Computed values

1. wurtzite gallium nitride (space group P6$_{3}$mc), interstitial Cl, charge +1: HSE06 (remark: rough, as a distortion around the defect is nearly unstable) stretching force constant between Cl and N (the nearest N) 23.9 eV/Å², stretching force constant between Cl and Ga (the nearest Ga) 10.8 eV/Å², stretching force constant between Cl and Ga (the 2nd nearest Ga) 6.6 eV/Å², stretching force constant between Cl and N (the 2nd nearest N) 4.0 eV/Å²